Computed values

| Compound | Space group | Functional | CBM energy minus n-type Fermi-level pinning energy [eV] | p-type Fermi level limit above E_v [eV] | Minimum of the electron and hole doping limits [eV] |
|---|---|---|---|---|---|
| In6Se7 | P21/m | the study of doping limits (r2SCAN+rVV10, against HSE06's band edges) | 0.28 | -0.15 | -0.15 |